Simulation summary

Within r2SCAN+rVV10, α-copper(II) orthovanadate (P-1, no. 2) is found to have a maximum site-projected spin moment of 0.688 μ_B. the C4HfV3 (11-20) surface (R-3m, no. 166) (4.5 Å thick film) was studied in HSE06 (remark: doubtful: it includes the strain energy of another functional's geometry), where its surface energy equals 3.3 J m⁻². Within PET-OMAD-S (machine-learned potential), Ge2HfZr (Pmc21, no. 26) is found to have a lowest zone-center optical phonon frequency (negative if imaginary) of 92.16 cm⁻¹. Within BEEF-vdW, Ag_Cu in Cu2SnTe3 (Cm, no. 8) (1 of 10 replaced) (remark: doubtful: it includes the strain energy of another functional's geometry) is found to have an energy of substitution of 0.1 eV. Within LDA, GaGeSe (R-3m, no. 166) (remark: doubtful: the gap is so narrow that the bands may be crossed or inverted) is found to have a computed bandgap of 0.1 eV. Cd6SSe2Te3 (Pmm2, no. 25) was studied in HSE12s, where its computed widest band gap in the vicinity of the Fermi level equals 1.388 eV and its computed HOMO-LUMO gap equals 1.388 eV. CuSeSrTe2Y (Cmcm, no. 63) was studied in PBEsol, where its average volume per atom equals 26 Å³ per atom. H_N (site 3 of 3) in C4Hf6N3Ti (R3m, no. 160) (1 of 12 replaced) was studied in PBEsol, where its mean density of states in a window of roughly ±0.4 eV centred on E_F equals 0.235 states/eV per atom. AsAu2KO4 (I-42m, no. 121) was studied in SCAN (remark: doubtful: it includes the strain energy of another functional's geometry), where its ΔH_f equals -0.8 eV atom⁻¹. Ru_Pt in Cr3Si-type Nb3Pt (Ru doping level: 12.5%) was studied in PBEsol, where its mean density of states in a window of roughly ±0.4 eV centred on E_F equals 1.020 states/eV per atom. Within SCAN+rVV10, the MgPbSSe (11-20) surface (P-6m2, no. 187) (10.0 Å thick film) (remark: doubtful: it includes the strain energy of another functional's geometry) is found to have a surface energy of 0.6 J m⁻². Zn_In (site 1 of 2) in In3Pt12Ta (P4/mmm, no. 123) (1 of 6 replaced) was studied in BEEF-vdW (remark: doubtful: it includes the strain energy of another functional's geometry), where its energy of substitution equals 0.3 eV. Within HSE06, the Rh3Sn4 (11-20) surface (R-3m, no. 166) (10.2 Å thick film) is found to have a workfunction of 4.4 eV. Within HSEsol, the La3NiPt2Sn3 (10-10) surface (P-62m, no. 189) (6.6 Å thick film) (remark: doubtful: it includes the strain energy of another functional's geometry) is found to have a surface energy of 1.3 J m⁻². Within DD-RSH-CAM, Sb substituting for S (site 1 of 3) in orpiment (As2S3) (P21/c) (1 in 24) is found to have a computed HOMO-LUMO gap of 1.354 eV, a total magnetic moment per cell of 1 μ_B and a maximum site-projected spin moment of 0.496 μ_B. the AsIn6Sb5 (110) surface (Amm2, no. 38) (8.4 Å thick film) was studied in vdW-DF-cx, where its workfunction equals 4.1 eV. Within SOGGA, CoNi2RhRu2 (Cm, no. 8) is found to have a computed bandgap of 0.0 eV. As_Se in Ag2NaSe2Tl (P-3m1, no. 164) (1 of 18 replaced) was studied in vdW-DF, where its computed widest band gap in the vicinity of the Fermi level equals 0.212 eV and its computed HOMO-LUMO gap equals 0.000 eV. Within r2SCAN+D3(BJ), Se substituting for S (site 2 of 2) in a sheet of W3MoS4Te4 (1 in 12) is found to have an EA of 3.9 eV. A two-dimensional structure of Hf3Se10Zr2 (C2/m, no. 12) (number of layers: 2) was studied in r2SCAN+D3(BJ), where its EA equals 5.1 eV. Cl substituting for O (site 1 of 7) in Y3TaO7 (P-1) (1 in 28) was studied in DD-r2SCANH, where its computed widest band gap in the vicinity of the Fermi level equals 3.829 eV, its computed HOMO-LUMO gap equals 2.776 eV, its total magnetic moment per cell equals 1 μ_B and its maximum site-projected spin moment equals 0.404 μ_B. Within r2SCAN, the Ni8SbSn2 (001) surface (Immm, no. 71) (5.5 Å thick film) is found to have an average nearest-neighbour interatomic distance of 2.500 Å, a film thickness t from the outermost nuclear positions of 3.704 Å and a minimum atomic pair distance r_min of 2.474 Å. Within r2SCAN, V_In^{×} in CInNiRh2 (P4/mmm, no. 123) (30-atom simulation cell) is found to have a mean density of states in a window of roughly ±0.4 eV centred on E_F of 0.450 states/eV per atom. Within r2SCAN, CoMnO4 (C2/m, no. 12) is found to have a magnetic moment of 0.7 μB per atom. Sc_Sn^{×} in Mg2ScSn (P4/mmm, no. 123) (32-atom simulation cell, with respect to the elemental phases) was studied in HSE06 (remark: doubtful: it includes the strain energy of another functional's geometry), where its formation enthalpy equals 2.7 eV. Within PBEsol, BeHg3Te4 (P-43m, no. 215) is found to have a G_Hill of 17.58 GPa, a VRH Young's modulus of 46.74 GPa, an elastic stiffness constant C11 of 59.98 GPa, an elastic stiffness constant C12 of 38.48 GPa, an elastic stiffness constant C44 of 24.45 GPa and a Hill-averaged Poisson ratio of 0.329. V_Al^{×} (site 4 of 8) in Al8As5PSb2 (Cm, no. 8) (32-atom simulation cell) was studied in r2SCAN, where its computed widest band gap in the vicinity of the Fermi level equals 0.778 eV and its computed HOMO-LUMO gap equals 0.000 eV. A (100) slab of FeO6Sb2 (approximately 9 Å thick) was studied in PBEsol, where its computed bandgap equals 0.0 eV. Co_Ni in MgNi4Sc (F-43m, no. 216) (1 of 16 replaced) was studied in PBEsol, where its mean density of states in a window of roughly ±0.4 eV centred on E_F equals 0.864 states/eV per atom, its spin polarisation of the electronic states near the Fermi level equals -7.22 %, its total magnetic moment per cell equals 1.218 μ_B and its maximum site-projected spin moment equals 0.687 μ_B. Within HSE06, the GeNbTa (001) surface (Pnma, no. 62) (8.4 Å thick film) is found to have a mean density of states in a window of roughly ±0.2 eV centred on E_F of 0.342 states/eV per atom. Within PBEsol, the (110) surface of V3Rh7 (C2/m) (14.5 Å film) is found to have a surface energy of 3.0 J m⁻². Within optB88-vdW, Hf2NbO8Ti (Cmmm, no. 65) is found to have a mean density of states in a window of roughly ±0.4 eV centred on E_F of 0.353 states/eV per atom, a spin polarisation of the electronic states near the Fermi level of 47.72 % and a maximum site-projected spin moment of 0.665 μ_B.